DFT results

Q: What does HSE06 give for Mn at the Si position in 3C-SiC (3C polytype, charge -1, spin 2, about Cs symmetry, nucleus: C with 3 Si at 1.82 to 1.86 Å and 1 Mn at 2.01 Å, 2.01 Å from the atom with the most spin, mean of 2 alike)?
A: The ¹³C Fermi contact term a is -9.98 MHz, the dipolar ¹³C hyperfine coupling constant T (A∥ = a_iso + 2T) is -1.38 MHz, the N↑ − N↓ in the atom's Voronoi cell is -0.029 electrons, the integrated s spin density inside the atomic PAW sphere is -0.007 electrons and the local p-channel spin population (PAW-sphere projection) is -0.040 electrons.

Task: estimate the PBEsol on HSE06 geometries result for the Be–S complex (Be_C–S_C) in diamond (C) (charge -1, spin 1/2, about Cs symmetry, nucleus: C with 3 C at 1.51 Å and 1 Be at 1.61 Å, 2.54 Å from the atom with the most spin).
Answer: ¹³C Fermi contact term a 20.6 MHz, dipolar ¹³C hyperfine coupling constant T (A∥ = a_iso + 2T) 1.47 MHz and N↑ − N↓ in the atom's Voronoi cell 0.023 electrons